DFT (r2SCAN) run on Li2CaCd4P4 (R-3m) finished: net magnetic moment = 0.0 μB per atom
r²SCAN+rVV10 run on LiBiSe2 (R-3m) finished: net magnetic moment = 0.0 μB per atom
r²SCAN+rVV10 run on Cl6 Hg1 Ni1 Rb2 (R-3m, #166) finished: volume = 26 Å³ per atom
DFT (r2SCAN) run on Ca4MgCdSb4 (Cm) finished: formation energy = -1.0 eV per atom
DFT (r2SCAN) run on Hf3 Hg1 (R3m, #160) finished: shear modulus = 57 GPa, Young's modulus = 145 GPa
r²SCAN+U run on MnGaAlO4 (Imma) finished: formation energy = -2.5 eV per atom
DFT (r2SCAN) run on Li5 Mn2 N8 Sr4 (C2, #5) (remark: the magnetic order is undecided) finished: net magnetic moment = 0.0 μB per atom
DFT (r2SCAN) run on As2 Au3 Cs3 (Cmce, #64) finished: density = 6.68 g/cm³, energy above competing phases = -54 meV/atom, cohesive energy = 2.86 eV/atom
hybrid DFT (HSE06) run on Bi2 O6 Te1 (P21/c, #14) finished: calculated least direct gap = 3.05 eV
hybrid DFT (HSE06) run on Cs1 H3 Pb1 (Pm-3m, #221) finished: calculated band gap = 0.1 eV
DFT (r2SCAN) run on Te2 Zn2 Zr7 (C2/m, #12) finished: formation energy = -0.5 eV per atom
a test of r²SCAN+U's magnetic order (no splitting calculated) run on Cr1 F6 Li2 (P21/c, #14) finished: mean altermagnetic splitting in HSE06 = 0.000 eV
DFT (r2SCAN) run on H4 Na2 Zn1 (P21/m, #11) finished: volume = 13 Å³ per atom
DFT (r2SCAN) run on NaMn2AsS (I41md) finished: calculated band gap = 0.8 eV
DFT (r2SCAN) run on Be2 Co1 Li2 (I4/mmm, #139) finished: volume = 11 Å³ per atom
DFT (r2SCAN) run on Fe6NiAu (I4/mmm) finished: volume = 13 Å³ per atom
DFT (r2SCAN) run on LuPb2 (Cmcm), no spin finished: formation energy = -0.3 eV per atom
DFT (r2SCAN) run on Cu1 O4 Pt1 Rb2 (Cmmm, #65) finished: calculated band gap = 0.3 eV
r²SCAN+rVV10 run on Ag1 Cd1 Se2 Tl1 (P21/m, #11) finished: net magnetic moment = 0.0 μB per atom
r²SCAN+D4 run on ThIBr (R3m) finished: net magnetic moment = 0.0 μB per atom
DFT (r2SCAN) run on IrB (I41md) finished: density = 15.92 g/cm³, energy above competing phases = 42 meV/atom, cohesive energy = 6.88 eV/atom, states at Fermi level = 0.36 per eV per atom
DFT (PBE) run on Cl1 H1 Ni1 O1 (R3m, #160) finished: density = 3.42 g/cm³, energy above competing phases = 80 meV/atom, cohesive energy = 3.67 eV/atom [measured: Cl1 H1 Ni1 O1 (C19 type, hexagonal 6-layer cell, R-3m): density 3.57 g/cm³ (293 K, displacement in decalin)]
DFT (r2SCAN) run on Ge1 Hf1 Ni1 (Pnma, #62) finished: density = 11.36 g/cm³, energy above competing phases = 42 meV/atom, cohesive energy = 5.75 eV/atom, states at Fermi level = 0.12 per eV per atom
DFT (r2SCAN) run on ordered Mg0.5Zn0.5Pd (P4/mmm, #123) finished: bulk modulus = 127 GPa